Simulation summary

the gas-phase reaction SbH2(NEt2) → SbH2(NHEt) + C2H4 by PBE0-D3(BJ) (remark: not checked against measurements) => ΔH(298 K) of reaction 84.7 kJ/mol, reaction entropy at 298 K and 1 bar 165 J/(mol K)
gas-phase reaction PH2(NHMe) → PH3 + HN=CH2 by CCSD(T)//PBE0-D3(BJ) (remark: not checked against measurements) => ΔH(298 K) of reaction 84.9 kJ/mol
gas-phase protolysis Mo(CH2CHCH2)Cp(CO)2 + CH3OH → Mo(CH3O)Cp(CO)2 + CH3CHCH2 by r²SCAN-D4//ωB97X-D3(BJ) (remark: the same calculation in ωB97M-V missed its lab check on transition metals' reaction enthalpies) => molar reaction enthalpy ΔrH at T = 298 K 37.6 kJ/mol
gas-phase reaction Al(CH2CHCH2)(C2H5)2 → AlH(CH2CHCH2)(C2H5) + C2H4 by CCSD(T)//PBE0-D3(BJ) (remark: the same calculation in ωB97M-V missed its lab check) => enthalpy change for the reaction at 298 K 114.4 kJ/mol
the gas-phase reaction InMe2(dmp) + HF → InMe2F + NMe2Pr, dmp: 3-dimethylaminopropyl by ωB97M-V//PBE0-D3(BJ) (remark: not checked against measurements) => ΔH(298 K) of reaction -45.8 kJ/mol, Gibbs energy change on reaction at 298 K and 1 bar -65 kJ/mol, Gibbs energy change on reaction at 500 K and 1 bar -77 kJ/mol, Gibbs energy change on reaction at 700 K and 1 bar -87 kJ/mol
the gas-phase reaction AsH3 + HF → AsH2F + H2 by PBE0-D3(BJ) => ΔH(298 K) of reaction 30.2 kJ/mol, reaction entropy at 298 K and 1 bar -9 J/(mol K)
gas-phase reaction CH2CHC(O)CHCHCCH → CHCCHCHCO + CH2CH by RPBE//PBE0-D3(BJ) (remark: not checked against measurements) => enthalpy change for the reaction at 298 K 309.4 kJ/mol
gas-phase reaction CHICO → CHCO + I by r²SCAN-D4//PBE0-D3(BJ) => enthalpy change for the reaction at 298 K 209.8 kJ/mol
the gas-phase oxidative addition Ru(dmbd)(CO)2 + SiH2Cl2 → RuH(SiHCl2)(dmbd)(CO)2, dmbd: 2,3-dimethylbutadiene by PBE0-D3(BJ)//ωB97X-D3(BJ) (remark: the same calculation in ωB97M-V missed its lab check on transition metals' reaction enthalpies; the bond is only partly broken in the product) => molar reaction enthalpy ΔrH at T = 298 K -132.1 kJ/mol
gas-phase reaction SnH3I → SnH2 + HI by PBE0-D3(BJ) (remark: not checked against measurements) => ΔH(298 K) of reaction 188.4 kJ/mol, reaction entropy at 298 K and 1 bar 140 J/(mol K)
gas-phase reaction SiMe2(OMe)2 + H2O → SiMe(OH)(OMe)2 + CH4 by ωB97M-V//PBE0-D3(BJ) in PySCF => ΔH(298 K) of reaction -112.2 kJ/mol
gas-phase reaction Sn(NEtMe)4 → Sn(NHMe)(NEtMe)3 + C2H4 by r²SCAN-D4//PBE0-D3(BJ) (remark: not checked against measurements) => ΔH(298 K) of reaction 85.3 kJ/mol
gas-phase reaction Ir(iPr-amd)(CO)2 + H2 → IrH(CO)2 + HiPr-amd, iPr-amd: N,N'-diisopropylacetamidinato by PBE0-D3(BJ) (remark: not checked against measurements) => ΔH(298 K) of reaction 178.8 kJ/mol, reaction entropy at 298 K and 1 bar 78 J/(mol K)
gas-phase oxidative addition Rh(C2H4)(acac) + SiH2Cl2 → RhH(SiHCl2)(C2H4)(acac), acac: acetylacetonate by PW6B95-D3(BJ)//ωB97X-D3(BJ) (remark: the same calculation in ωB97M-V missed its lab check on transition metals' reaction enthalpies; the bond is only partly broken in the product) => molar reaction enthalpy ΔrH at T = 298 K -171.2 kJ/mol
the gas-phase oxidative addition Co(CH2CHCH2)(CO)2 + H2 → CoH2(CH2CHCH2)(CO)2 by PBE0-D3(BJ)//ωB97X-D3(BJ) (remark: the same calculation in ωB97M-V missed its lab check on transition metals' reaction enthalpies; a species has a lower, rearranged form) => molar reaction enthalpy ΔrH at T = 298 K 29.9 kJ/mol
gas-phase ligand exchange Ir(acac)(CO)2 + AlH3 → IrH(CO)2 + AlH2(acac), acac: acetylacetonate by r²SCAN-D4//ωB97X-D3(BJ) (remark: not checked against measurements) => molar reaction enthalpy ΔrH at T = 298 K -71.8 kJ/mol
gas-phase reaction TiCp2(OiPr)2 → TiCp2H(OiPr) + Me2CO by ωB97M-V//PBE0-D3(BJ) (remark: not checked against measurements) => ΔH(298 K) of reaction 116.4 kJ/mol, Gibbs energy change on reaction at 298 K and 1 bar 56 kJ/mol, Gibbs energy change on reaction at 500 K and 1 bar 15 kJ/mol, Gibbs energy change on reaction at 700 K and 1 bar -26 kJ/mol
the gas-phase reaction Al(CH3CH(CH2)CH3)2(CH3) → AlH(CH3CH(CH2)CH3)(CH3) + CH3C(CH2)CH3 by optB88-vdW//PBE0-D3(BJ) (remark: the same calculation in ωB97M-V missed its lab check) => enthalpy change for the reaction at 298 K 92.8 kJ/mol
gas-phase reaction CH3Cl → CH3 + Cl by ωB97M(2)//PBE0-D3(BJ) => enthalpy change for the reaction at 298 K 351.2 kJ/mol
the gas-phase reaction Si(CH3)3(OC(CH3)(CHC(CH3)(O))) → Si(CH3)3(OH) + CH3C(O)CHCCH2 by CCSD(T)//PBE0-D3(BJ) (remark: not checked against measurements) => enthalpy change for the reaction at 298 K 119.4 kJ/mol
gas-phase reaction InH2(NiPr2) → InH + HNiPr2 by CCSD(T)//PBE0-D3(BJ) (remark: not checked against measurements) => ΔH(298 K) of reaction 11.6 kJ/mol
gas-phase reaction Si(OCH3)3(CH2CH2CH3) + Si(OH)(CH3)(OSiH3)2 → Si(CH3)(OSiH3)2(OSi(OCH3)2(CH2CH2CH3)) + CH3OH, second reactant: a molecular model of a silanol beside a methyl; surface modeled: a low-k organosilicate by r²SCAN-D4//ωB97X-D3(BJ) (remark: not checked against measurements) => molar reaction enthalpy ΔrH at T = 298 K -36.6 kJ/mol
gas-phase abstraction Pt(CH3)3Cp + H → Pt(CH2)(CH3)2Cp + H2 by PW6B95-D3(BJ)//ωB97X-D3(BJ) (remark: the same calculation in ωB97M-V missed its lab check on transition metals' reaction enthalpies) => molar reaction enthalpy ΔrH at T = 298 K -17.1 kJ/mol
gas-phase reaction MoO2Br2 + cyclo[NHSiH2NHSiH2] → MoO(cyclo[NSiH2NHSiH2])(OH)Br2, second reactant: a molecular model of a silazane ring of two Si; surface modeled: silicon nitride by ωB97M-V//ωB97X-D3(BJ) (remark: not checked against measurements; a structure keeps a stray imaginary mode) => molar reaction enthalpy ΔrH at T = 298 K -0.6 kJ/mol, reaction free energy ΔG at 100 °C and 1 bar 61.4 kJ/mol, reaction free energy ΔG at 200 °C and 1 bar 78.8 kJ/mol, reaction free energy ΔG at 300 °C and 1 bar 96.1 kJ/mol, reaction free energy ΔG at 400 °C and 1 bar 113.3 kJ/mol
gas-phase reaction MoOBr → MoO + Br by r²SCAN+rVV10//PBE0-D3(BJ) (remark: not checked against measurements) => enthalpy change for the reaction at 298 K 405.7 kJ/mol
gas-phase reaction Al(CH3CH(CH2)CH3)2(Me-amd) → Al(CH3CH(CH2)CH3)2 + Me-amd, Me-amd: N,N'-dimethylacetamidinate by CCSD(T)//PBE0-D3(BJ) (remark: not checked against measurements; the program warned about an electronic state) => enthalpy change for the reaction at 298 K 521.5 kJ/mol
the gas-phase reaction Zn(NEt2)2 + H2O → Zn(NEt2)(OH) + HNEt2 by ωB97M-V//PBE0-D3(BJ) (remark: not checked against measurements) => ΔH(298 K) of reaction -16.5 kJ/mol, Gibbs energy change on reaction at 298 K and 1 bar -29 kJ/mol, Gibbs energy change on reaction at 500 K and 1 bar -41 kJ/mol, Gibbs energy change on reaction at 700 K and 1 bar -52 kJ/mol
addition reaction WO2Cl2 + HI → WO(OH)Cl2I in the gas phase by PW6B95-D3(BJ)//ωB97X-D3(BJ) (remark: not checked against measurements) => molar reaction enthalpy ΔrH at T = 298 K -33.4 kJ/mol
gas-phase reaction Zr(OEt)4 + NH3 → Zr(NH2)(OEt)3 + EtOH by PBE0-D3(BJ) (remark: not checked against measurements) => ΔH(298 K) of reaction 77.7 kJ/mol, reaction entropy at 298 K and 1 bar 42 J/(mol K)
the gas-phase ligand exchange MoF6 + BH3 → MoHF5 + BH2F by PBE0-D3(BJ)//ωB97X-D3(BJ) (remark: not checked against measurements) => molar reaction enthalpy ΔrH at T = 298 K -34.4 kJ/mol
protonolysis reaction AlF3 + (CH3)2NNH2 → Al(CH3N(CH3)NH)F2 + HF in the gas phase by CCSD(T)//ωB97X-D3(BJ) => molar reaction enthalpy ΔrH at T = 298 K 54.5 kJ/mol
gas-phase reaction CH3N(CH3)CH2CH2NCH2 → CH3N(CH2)CH3 + CH2NCH2 by ωB97M-V//PBE0-D3(BJ) (remark: not checked against measurements) => enthalpy change for the reaction at 298 K 280.8 kJ/mol